ordered ZnTe<sub>0.25</sub>Se<sub>0.75</sub> (space group P-43m, cubic)
functional: Stillinger-Weber (force field)
transverse speed of sound in a polycrystal: 2.479 km/s
elastic Debye temperature: 284.6 K